First-principles data

DFT-PBEsol predicts that Ir3Ga [#65] has a V/N of 14.0 Å³/atom. HISS predicts that RhAu2Zn3 [#123] (lattice parameters set to RhNi2Zn3 values) has a calculated Eg of 0.00 eV.